Simulation summary

| formula | space group | theory | E_form [eV/atom] |
|---|---|---|---|
| LaTiNbO6 | P3 | r2SCAN meta-GGA | -3.37 |